Computed values

Crystal, Space group, Theory, Harmonic average of the effective mass of holes over crystal directions [mₑ]
K₆TaNbSe₈, "R3, no. 146", r²SCAN, 1.178